[r2SCAN+rVV10] substrate-free ZrO2 film with a thickness of 8 cation layers, cut parallel to the (011) plane of the polar Pca21 crystal, biaxially strained by -1.5%, bare surfaces, polar axis [001] (remark: not checked against measurements; includes the effect of the field from its faces' net charge; it may have no barrier to the lower form; only metastable): surface excess energy per unit area, averaged over both sides and referenced to the equally strained crystal = 2.099 J m⁻², energy above the unstrained bulk P21/c phase = 653.8 meV per cation, relative energy (vs. this slab's lowest-energy structure found) = 164 meV per cation
[PBEsol on r2SCAN+rVV10 geometries] a free-standing (0001) film of 6 cation layers cut from wurtzite (P63mc) ZnO, 2×2 cell, with 4 × (NH2⁻ added on the positive face and H⁺ added on the negative face) per 36 Å² cell (remark: not checked against measurements; includes the effect of the field from its faces' net charge): slab energy in excess of the bulk crystal and free NH3 at 0 K, divided by the total area of both surfaces = 0.838 J m⁻², relative energy (bulk P63mc wurtzite plus free NH3 at 0 K set to zero) = 157.7 meV per cation
[r2SCAN+rVV10] substrate-free HfO2 film with a thickness of 6 cation layers, cut parallel to the (001) plane of the polar Pca21 crystal, c as the polar axis, each termination takes up 1 H2O per cell of area 26 Å², terminations named for their as-cleaved polarity (remark: not checked against measurements; the film left that phase as it relaxed, and what it became depends on the search): slab energy in excess of the bulk crystal and free H2O at 0 K, divided by the total area of both surfaces = 0.689 J m⁻², excess energy over the bulk monoclinic (P21/c) polymorph and free H2O molecules at 0 K = 232.6 meV per cation
[r2SCAN+rVV10] freestanding (0001)-oriented film of wurtzite GaN (P63mc, 6 cation layers thick), 2×2 surface unit cell (35 Å²) with 4 each of NH2⁻ and H⁺ adsorbed on the positive and negative sides, respectively (remark: not checked against measurements; unsure, as the film's gap is nearly or fully closed in r2SCAN+rVV10; includes the effect of the field from its faces' net charge): slab energy in excess of the bulk crystal and free NH3 at 0 K, divided by the total area of both surfaces = 0.678 J m⁻², relative energy (bulk P63mc wurtzite plus free NH3 at 0 K set to zero) = 123.9 meV per cation, NH3 uptake energy of the bare film, normalised to the number of charge pairs placed on its faces (negative if favourable) = -3.101 eV
[r2SCAN+rVV10] freestanding (0001)-oriented film of wurtzite AlN (P63mc, 6 cation layers thick), 2×2 surface unit cell (33 Å²) with 1 each of OH⁻ and H⁺ adsorbed on the positive and negative sides, respectively (remark: not checked against measurements; unsure, as the film's gap is nearly or fully closed in r2SCAN+rVV10; includes the effect of the field from its faces' net charge; it may have no barrier to the lower form; only metastable): slab energy in excess of the bulk crystal and free H2O at 0 K, divided by the total area of both surfaces = 2.471 J m⁻², relative energy (bulk P63mc wurtzite plus free H2O at 0 K set to zero) = 428.4 meV per cation, relative energy (vs. this slab's lowest-energy structure found) = 102 meV per cation
[r2SCAN+rVV10] free-standing 4-cation-layer film of hexagonal P-3m1 La2O3 with (0001) faces, Miller indices referred to a 3.9 × 3.9 × 6.1 Å cell, 2×2 surface cell, 5 HF adsorbed per 53 Å² cell on each surface (remark: not checked against measurements; the film left that phase as it relaxed, and what it became depends on the search; the phase may yet survive in DFT): slab energy in excess of the bulk crystal and free HF at 0 K, divided by the total area of both surfaces = -2.201 J m⁻², energy relative to bulk h-phase (P-3m1) and molecular HF at 0 K = -917.5 meV per cation, ΔE per adsorbed HF with respect to the clean film (negative when adsorption is favored) = -2.117 eV